Calculated properties

second intermediate species formed as HF splits the silicon–germanium bond of SiH(GeH3)F-GeH3 (a cluster mimicking SiGe) in aqueous solution, 3 further explicit waters, etchant at 1 mol/L, associative path; at this point: with the bond broken and a new group on the center; B3LYP-D4/C-PCM; r(Si–Ge_leaving): 3.768 angstrom
TS1 for Si–Ge bond cleavage in SiF3-GeH3 (SiGe cluster model) by aqueous HF2⁻, 3 further explicit waters, etchant at 1 mol/L, associative path; at this point: Si-F forms; B3LYP-D4/C-PCM; r(Si–Ge_leaving): 2.370 angstrom; unsigned wavenumber of the imaginary mode: 56 1/cm; Si-F distance (forming bond): 2.372 angstrom; angle between the incoming and leaving groups at the reaction center: 77 °
the first transition state in the aqueous oxidation of the Si-Ge bond of SiH3-GeH3 (a cluster model of SiGe) by H2O2, 3 further explicit waters, etchant at 1 mol/L, multistep oxidation; at this point: Si-O forms and 2 H transfers; B3LYP-D4/C-PCM; r(Si–Ge_leaving): 2.406 angstrom; unsigned wavenumber of the imaginary mode: 209 1/cm; Si-O distance (forming bond): 2.077 angstrom; angle between the incoming and leaving groups at the reaction center: 84 °
second intermediate in the aqueous oxidation of the Si-Ge bond of SiH2(OH)-GeH3 (a cluster model of SiGe) by peracetic acid, 3 further explicit waters, etchant at 1 mol/L, multistep oxidation; at this point: adduct; B3LYP-D4/C-PCM; r(Si–Ge_leaving): 2.393 angstrom
the first intermediate in the aqueous cleavage of the Si-Ge bond of Si(OSiH3)2(GeH3)-GeH3 (a cluster model of SiGe under its native oxide) by HF2⁻, 3 further explicit waters, etchant at 1 mol/L, associative path; at this point: adduct; B3LYP-D4/C-PCM; r(Si–Ge_leaving): 2.406 angstrom; Si–F bond distance (new bond): 1.841 angstrom; entering group–reaction centre–leaving group bond angle: 89 °
solute Si(OSiH3)2(GeH3)-GeH3 in liquid H2O, before the bond indicated by the dash is attacked; B3LYP-D4/C-PCM; r(Si–Ge_leaving): 2.393 angstrom
third intermediate in the aqueous cleavage of the Si-Ge bond of SiH2(GeH3)-GeH3 (a cluster model of SiGe) by F⁻, 3 further explicit waters, etchant at 1 mol/L, associative path; at this point: with the bond broken and a new group on the center; B3LYP-D4/C-PCM; r(Si–Ge_leaving): 4.613 angstrom
third TS in the Si-Ge bond-breaking reaction between HF2⁻(aq) and the SiGe model cluster SiH(GeH3)(SiH3)-GeH3, 3 further explicit waters, etchant at 1 mol/L, associative path; at this point: 2 H transfers; B3LYP-D4/C-PCM; r(Si–Ge_leaving): 3.941 angstrom; unsigned wavenumber of the imaginary mode: 912 1/cm
the first transition state in the aqueous cleavage of the Si-Ge bond of SiH2(GeH3)-GeH3 (a cluster model of SiGe) by water (helped by NH3), 3 further explicit waters, etchant at 1 mol/L, direct path with no adduct; at this point: Si-O forms, Si-Ge breaks and H transfer; B3LYP-D4/C-PCM; r(Si–Ge_leaving): 2.559 angstrom; unsigned wavenumber of the imaginary mode: 779 1/cm; Si-O distance (forming bond): 1.946 angstrom; angle between the incoming and leaving groups at the reaction center: 178 °
the first transition state in the aqueous cleavage of the Si-Ge bond of SiH2(GeH3)-GeH3 (a cluster model of SiGe) by F⁻, 3 further explicit waters, etchant at 1 mol/L, associative path; at this point: Si-F forms; B3LYP-D4/C-PCM; r(Si–Ge_leaving): 2.458 angstrom; unsigned wavenumber of the imaginary mode: 95 1/cm; Si-F distance (forming bond): 2.135 angstrom; angle between the incoming and leaving groups at the reaction center: 178 °
the first transition state in the aqueous cleavage of the Si-Ge bond of Si(GeH3)F2-GeH3 (a cluster model of SiGe) by OH⁻, 3 further explicit waters, etchant at 1 mol/L, associative path; at this point: Si-O forms and 2 H transfers; B3LYP-D4/C-PCM; r(Si–Ge_leaving): 2.391 angstrom; unsigned wavenumber of the imaginary mode: 802 1/cm; Si-O distance (forming bond): 2.582 angstrom; angle between the incoming and leaving groups at the reaction center: 79 °
TS2 for Si–Ge cleavage in SiH(OH)2-GeH3 (SiGe cluster model) by F⁻ in water, 3 further explicit waters, etchant at 1 mol/L, associative path; at this point: Si-Ge breaks; B3LYP-D4/C-PCM; r(Si–Ge_leaving): 2.997 angstrom; unsigned wavenumber of the imaginary mode: 102 1/cm
the second transition state in the aqueous cleavage of the Si-Ge bond of SiH2(OH)-Ge(GeH3)3 (a cluster model of SiGe) by HF, 3 further explicit waters, etchant at 1 mol/L, associative path; at this point: Si-Ge breaks; B3LYP-D4/C-PCM; r(Si–Ge_leaving): 3.052 angstrom; unsigned wavenumber of the imaginary mode: 45 1/cm
the second intermediate in the aqueous cleavage of the Si-Ge bond of Si(GeH3)(OH)2-GeH3 (a cluster model of SiGe) by HF2⁻, 3 further explicit waters, etchant at 1 mol/L, associative path; at this point: with the bond broken and a new group on the center; B3LYP-D4/C-PCM; r(Si–Ge_leaving): 4.795 angstrom; Si–F bond distance (new bond): 1.628 angstrom; entering group–reaction centre–leaving group bond angle: 176 °
second intermediate in the aqueous cleavage of the Si-Ge bond of Si(GeH3)(OH)2-GeH3 (a cluster model of SiGe) by water, 3 further explicit waters, in pure water, associative path; at this point: with the bond broken and a new group on the center; B3LYP-D4/C-PCM; r(Si–Ge_leaving): 4.183 angstrom
the second intermediate in the aqueous cleavage of the Si-Ge bond of Si(GeH3)2F-GeH3 (a cluster model of SiGe) by water, 3 further explicit waters, in pure water, associative path; at this point: with the bond broken and a new group on the center; B3LYP-D4/C-PCM; r(Si–Ge_leaving): 4.271 angstrom; Si–O bond distance (new bond): 1.650 angstrom; entering group–reaction centre–leaving group bond angle: 41 °
the first transition state in the aqueous cleavage of the Si-Ge bond of SiH2(OH)-GeH3 (a cluster model of SiGe) by HF, 3 further explicit waters, etchant at 1 mol/L, associative path; at this point: Si-F forms and 2 H transfers; B3LYP-D4/C-PCM; r(Si–Ge_leaving): 2.404 angstrom; unsigned wavenumber of the imaginary mode: 553 1/cm; Si-F distance (forming bond): 1.944 angstrom; angle between the incoming and leaving groups at the reaction center: 84 °
the second transition state in the aqueous cleavage of the Si-Ge bond of SiF3-GeH3 (a cluster model of SiGe) by HF2⁻, 3 further explicit waters, etchant at 1 mol/L, associative path; at this point: Si-F forms and H transfer; B3LYP-D4/C-PCM; r(Si–Ge_leaving): 2.408 angstrom; unsigned wavenumber of the imaginary mode: 151 1/cm; Si-F distance (forming bond): 2.373 angstrom; angle between the incoming and leaving groups at the reaction center: 79 °
the third transition state in the aqueous cleavage of the Si-Ge bond of SiH2F-GeH3 (a cluster model of SiGe) by HF, 3 further explicit waters, etchant at 1 mol/L, associative path; at this point: 2 H transfers; B3LYP-D4/C-PCM; r(Si–Ge_leaving): 3.542 angstrom; unsigned wavenumber of the imaginary mode: 413 1/cm
first intermediate in the aqueous cleavage of the Si-Ge bond of Si(GeH3)(OH)2-GeH3 (a cluster model of SiGe) by HF with acetic acid, 3 further explicit waters, etchant at 1 mol/L, its parts already together, associative path; at this point: adduct; B3LYP-D4/C-PCM; r(Si–Ge_leaving): 2.396 angstrom; Si–F bond distance (new bond): 1.916 angstrom; entering group–reaction centre–leaving group bond angle: 85 °
third TS in the Si-Ge bond-breaking reaction between OH⁻(aq) and the SiGe model cluster Si(GeH3)(OH)2-GeH3, 3 further explicit waters, etchant at 1 mol/L, associative path; at this point: H transfer; B3LYP-D4/C-PCM; r(Si–Ge_leaving): 4.099 angstrom; unsigned wavenumber of the imaginary mode: 1428 1/cm
intermediate 2 of the Si(GeH3)(OH)2-GeH3 + OH⁻ reaction in water (Si–Ge scission, cluster model of SiGe), 3 further explicit waters, etchant at 1 mol/L, associative path; at this point: with the bond broken and a new group on the center; B3LYP-D4/C-PCM; r(Si–Ge_leaving): 4.137 angstrom
the third transition state in the aqueous cleavage of the Si-Ge bond of Si(OH)3-GeH3 (a cluster model of SiGe) by OH⁻, 3 further explicit waters, etchant at 1 mol/L, associative path; at this point: H transfer; B3LYP-D4/C-PCM; r(Si–Ge_leaving): 4.101 angstrom; unsigned wavenumber of the imaginary mode: 1370 1/cm
second transition state in the aqueous oxidation of the Si-Ge bond of SiH2(GeH3)-GeH3 (a cluster model of SiGe) by HO2⁻, 3 further explicit waters, etchant at 1 mol/L, multistep oxidation; at this point: Ge-O forms, Si-Ge breaks and O-O breaks; B3LYP-D4/C-PCM; r(Si–Ge_leaving): 2.625 angstrom; unsigned wavenumber of the imaginary mode: 459 1/cm